DFT results

We ran r2SCAN+SOC on BaVAs2O8 (100) (C2/m) (film thickness 4.1 Å) and found that its EA is 6.51 eV.
We ran DFT (r2SCAN) on a neutral Co vacancy in Ti4CoBi2 (C2/c) (28-atom cell) and found that its average outward movement of the atoms coordinating the defect site is -0.067 angstrom and its displacement d_max of the most displaced host atom is 0.107 angstrom.